Calculated properties

Within DFT (r2SCAN), Mn_Sc (site 1 of 2) in Sc2TiO5 (Cmc2_1) (1 of 12 replaced) is found to have a total magnetic moment per cell of 4 Bohr magnetons and a max. atomic spin moment ms of 3.414 Bohr magnetons. N_S in K2Li2SSe (P4mm) (1 of 4 replaced) was studied in rMS-RPBEl, where its total magnetic moment per cell equals 0.999 Bohr magnetons and its max. atomic spin moment ms equals 0.536 Bohr magnetons. Within DFT (r2SCAN), Ru_Ir in RbIrTe2 (R-3m) (1 of 7 replaced) is found to have a total magnetic moment per cell of 0.952 Bohr magnetons and a max. atomic spin moment ms of 0.646 Bohr magnetons. Pd_Mo in MoO3-II (1 of 8 replaced) was studied in rVV10 (remark: doubtful: the cell isn't fully relaxed), where its total magnetic moment per cell equals 2 Bohr magnetons and its max. atomic spin moment ms equals 0.878 Bohr magnetons. Within r²SCAN+D3(BJ), neutral F_i in BiSF (Pnma) (supercell of 24 atoms) is found to have a total magnetic moment per cell of 1 Bohr magnetons and a max. atomic spin moment ms of 0.446 Bohr magnetons. Neutral Va_Br (3-fold site) in RbTaSBr4 (C2) (supercell of 28 atoms) was studied in rVV10 (remark: doubtful: the moment doesn't fit the electron count, so bands are partly filled on this k-mesh), where its total magnetic moment per cell equals 0.900 Bohr magnetons and its max. atomic spin moment ms equals 0.253 Bohr magnetons. Neutral Va_Zn (site 3 of 3) in Mg3CdZn3O7 (Cm) (supercell of 28 atoms) was studied in DFT (LDA), where its total magnetic moment per cell equals 2 Bohr magnetons and its max. atomic spin moment ms equals 0.431 Bohr magnetons. Bi_Si in Lu2Si2O7 (C2/m) (1 of 8 replaced) was studied in DFT (r2SCAN), where its total magnetic moment per cell equals 1 Bohr magnetons and its max. atomic spin moment ms equals 0.355 Bohr magnetons. Within DFT (r2SCAN), Al_C in Ba3RhC3N3 (P6_3/m) (1 of 12 replaced) (remark: doubtful) is found to have a total magnetic moment per cell of 1 Bohr magnetons. Cd_Cu in 2H delafossite CuAlO2 (1 of 8 replaced) was studied in DFT (PBEsol), where its total magnetic moment per cell equals 0.938 Bohr magnetons and its max. atomic spin moment ms equals 0.171 Bohr magnetons. A neutral Cl vacancy (site 1 of 3) in Cs2AgCl3 (Pnma) (48-atom cell) was studied in r²SCAN+D3(BJ), where its total magnetic moment per cell equals 1 Bohr magnetons and its max. atomic spin moment ms equals 0.230 Bohr magnetons. Within optB86b-vdW, W_Si in akimotoite (MgSiO3) (1 of 8 replaced) is found to have a total magnetic moment per cell of 1.999 Bohr magnetons and a max. atomic spin moment ms of 1.611 Bohr magnetons.